Simulation summary

At the the RPA on parting layers (on PBEsol's orbitals, with r²SCAN+rVV10's spacing and relaxation) level, orthorhombic SnO (space group Cmcm) shows a RPA exfoliation energy of 23.3 meV Å⁻². According to the RPA on parting layers (on PBEsol's orbitals, with r²SCAN+rVV10's spacing and relaxation), monoclinic WO(P₂O₇) (space group C2/m) has a RPA exfoliation energy of 12.3 meV Å⁻². At the the RPA on parting layers (on PBEsol's orbitals, with r²SCAN's spacing and relaxation) level, alphaII-VO(PO₄) shows a RPA exfoliation energy of 20.6 meV Å⁻². According to the RPA on parting layers (on PBEsol's orbitals, with r²SCAN+rVV10's spacing and relaxation), rhombohedral BaPb₂H₂(CO₃)₂ (space group R3̄m) has a RPA exfoliation energy of 18.7 meV Å⁻². According to the RPA on parting layers (on PBEsol's orbitals, with r²SCAN+D4's spacing and relaxation), monoclinic HfTeSe₄ (space group P2/m) has a RPA exfoliation energy of 17.6 meV Å⁻². At the the RPA on parting layers (on PBEsol's orbitals, with r²SCAN+U+rVV10's spacing and relaxation) level, rhombohedral Mn₃PdO₈ (space group R3̄m) shows a RPA exfoliation energy of 19.7 meV Å⁻². According to the RPA on parting layers (on PBEsol's orbitals, with r²SCAN+rVV10's spacing and relaxation), triclinic Al₂Si₄O₁₀(O₂) (space group P1̄) has a RPA exfoliation energy of 7.9 meV Å⁻². At the the RPA on parting layers (on PBEsol's orbitals, with r²SCAN+D4's spacing and relaxation) level, monoclinic LiSbO₂ (space group C2/c) shows a RPA exfoliation energy of 12.7 meV Å⁻².